Computed values

Formula; Space group; Case; Theory; Result
MgCd5Te6; P3m1; -; PBEsol; calculated bandgap 0.86 eV
BaBO3; P1; 3 GPa; r²SCAN; ε(0) 8.3
Cd3BeSe4; R3m; -; PET-OMat-S (machine-learned potential); atomic volume 26.6 Å3/atom
CaIrCuSi2; I-4m2; -; MACE-MPA-0 (machine-learned potential); "G_Hill 48.45 GPa; Hill Young's modulus EH 126.5 GPa; elastic stiffness coefficient c11 176.7 GPa; elastic stiffness coefficient c12 45.65 GPa; elastic stiffness coefficient c13 89.25 GPa; elastic stiffness coefficient c33 185.9 GPa"